First-principles data

With r2SCAN+rVV10, we obtain for SnS2 in R-3m a ρ_calc of 4.34 g/cm^3, a signed distance to the hull of all other phases (positive above) of -84 meV/atom and a cohesive energy of 3.73 eV atom⁻¹. When SnS2 (P-3m1) is measured, the cohesive energy is 3.49 eV per atom (heats of formation). When SnS2 (hexagonal, P-3m1) is measured, the density is 4.5 g/cm³.